DFT results

acetic acid adsorbed on fluorinated α-Al2O3(1-102), with 8.2 terminal F and 8.2 bridging F per nm², coverage 0.82 per nm², intact | ωB97M-V//r²SCAN+rVV10 (remark: not checked against measurements; the surface is metastable, as it has a lower form; a bond of the surface opens) | E_ads (negative for stable adsorption): -2.48 eV
SiBr2Cl2 adsorbate on the Si-terminated (021) surface of ZrSi2 (axis setting c < a < b) | optB88-vdW//rev-vdW-DF2 (remark: the same calculation in rev-vdW-DF2 missed its lab check) | adsorption energy (negative values indicate binding): -0.56 eV | E_form using HCl, SiH4, HBr and H2 gases as references: -3.73 eV
Ni(CO)4* on Si-terminated NiSi2(111) precovered by CH3* at 5.2 nm⁻², 1.15 nm² cell | rev-vdW-DF2 (remark: this method missed its lab check on clean surfaces) | adsorption energy (negative values indicate binding): -0.36 eV | adsorption energy penalty vs. the clean surface (positive = weaker binding): 0.01 eV
(CH3)2NNH2 adsorbed on the MeCp-precovered Ir(111) surface (1.9 MeCp/nm²), 1.61 nm² cell | rev-vdW-DF2 (remark: this method missed its lab check on clean surfaces) | adsorption energy (negative values indicate binding): -1.33 eV